We ran rev-vdW-DF2 on MoWTe4 in #164 ((0001) in-plane biaxial strain of +1.5%) and found that its strain normal to the (0001) plane is -0.856 %.
We ran LAK on c-HfO2 and found that its bulk modulus is 267 GPa. Experiment gives HfO2 (PbCl2 type, Pnma) a bulk modulus of 340 GPa.
We ran rev-vdW-DF2 on HfSnS4 in P-3m1 (on the lattice of HfSnSe4) and found that its calculated smallest direct gap is 1.600 eV.
When RbN2 in I4/mmm (+1.5% biaxial strain in the (100) plane) is calculated with PBEsol, the volume is 21.1 Å³ per atom.